Simulation summary

formula; symmetry; theory; result; expt.
Cu₃Ga₂IrO₆; P6₃/mcm; r²SCAN; "density 7.57 g/cm³; energy above competing phases 46 meV/atom; cohesive energy 4.67 eV/atom"; -
Co₂RhPt₂; I4/mmm; r²SCAN; "density 15.00 g/cm³; cohesive energy 5.32 eV/atom; states at Fermi level 0.719 per eV per atom"; -
Cs₃TlMo₂(SO₄)₆; P3̄; r²SCAN+U; "density 3.93 g/cm³; energy above competing phases 2 meV/atom"; -
Sc₃B₂C₃; Cmmm; r²SCAN; "density 3.49 g/cm³; energy above competing phases 175 meV/atom; cohesive energy 6.44 eV/atom; states at Fermi level 0.23 per eV per atom"; -
SrLaAlO₄; P4₂/nmc; r²SCAN; "density 5.92 g/cm³; energy above competing phases -15 meV/atom; cohesive energy 6.40 eV/atom"; SrLaAlO4 (tetragonal, I4/mmm): density 5.93 g/cm³
Ni₆IrZn₃Ga₂; Pmmm; r²SCAN; "density 10.28 g/cm³; energy above competing phases 27 meV/atom; cohesive energy 4.04 eV/atom; states at Fermi level 0.44 per eV per atom"; -
GaSiSe; R3̄m; vdW-DF-cx; "density 4.22 g/cm³; energy above competing phases 7 meV/atom"; -
AcCuSe₂; P2₁/c; r²SCAN; "density 7.40 g/cm³; energy above competing phases 14 meV/atom; cohesive energy 4.66 eV/atom"; -
CuNi₂Te₂; Pmm2; r²SCAN; "density 8.18 g/cm³; energy above competing phases 88 meV/atom; cohesive energy 3.62 eV/atom; states at Fermi level 0.62 per eV per atom"; -
LiNi₂Si₂; I4/mmm; PBEsol; "density 4.53 g/cm³; energy above competing phases 102 meV/atom; states at Fermi level 0.37 per eV per atom"; -
ZrSnGe; Cmcm; r²SCAN; "density 7.45 g/cm³; cohesive energy 4.68 eV/atom; states at Fermi level 0.305 per eV per atom"; -
Hf4AlBi2N2; P63/mmc; r²SCAN+rVV10; "density 11.80 g/cm³; energy above competing phases 70 meV/atom; cohesive energy 6.03 eV/atom; states at Fermi level 0.29 per eV per atom"; -